[HSE06 hybrid DFT] Bi2Ti4O11 in C2/m, -2% biaxial strain in the (001) plane: longest distance from Bi to its first shell of neighbours = 2.428 Å, strain normal to the (001) plane = 1.982 %
[r2SCAN meta-GGA] Ag3Cd2BiO6 in C2/m, (010) in-plane biaxial strain of -3%: longest distance from Bi to its first shell of neighbours = 2.116 Å, strain normal to the (010) plane = 3.497 %
[r²SCAN+D3(BJ)] BiSb3STe5 in Pm, +1.2% uniaxial strain along [001]: longest distance from Bi to its first shell of neighbours = 3.144 Å, mean transverse strain = -0.226 %
[HSE06 hybrid DFT] Rb2LiBi in Cmcm, (001) in-plane biaxial strain of -1%: longest distance from Bi to its first shell of neighbours = 2.744 Å, strain normal to the (001) plane = 0.780 %
[HSE06 hybrid DFT] InBiTa2O8 in P-1, +0.8% biaxial strain in the (001) plane: longest distance from Bi to its first shell of neighbours = 2.927 Å, strain normal to the (001) plane = -0.666 %
[r2SCAN meta-GGA] Ba2BiTaO6 in C2/m, +3% biaxial strain in the (100) plane: longest distance from Bi to its first shell of neighbours = 2.435 Å, strain normal to the (100) plane = -1.784 %
[HSE06 hybrid DFT] BiNbO4 in C2/c, (001) in-plane biaxial strain of +2%: longest distance from Bi to its first shell of neighbours = 2.512 Å
[r2SCAN meta-GGA] ScInBiO2 in I4mm, +2.4% biaxial strain in the (001) plane (remark: doubtful): longest distance from Bi to its first shell of neighbours = 3.821 Å
[r2SCAN meta-GGA] monoclinic Bi2O3, (001) in-plane biaxial strain of -0.8%: longest distance from Bi to its first shell of neighbours = 2.802 Å, strain normal to the (001) plane = 0.403 %
[r²SCAN+D3(BJ)] SrBi2O4 in C2/m, uniaxial [001] strain of -2%: longest distance from Bi to its first shell of neighbours = 2.279 Å, mean transverse strain = 0.328 %
[r2SCAN meta-GGA] Bi2Se3 in P2_1/m, (100) in-plane biaxial strain of -4.5%: longest distance from Bi to its first shell of neighbours = 3.185 Å, strain normal to the (100) plane = 6.021 %
[r2SCAN meta-GGA] Rb2BiSbO4 in C2, -1.5% uniaxial strain along [100]: longest distance from Bi to its first shell of neighbours = 2.310 Å, mean transverse strain = 0.608 %